Simulation summary

[r2SCAN+U] NiPa2O6 (No. 58): volume = 14.8 Å³ per atom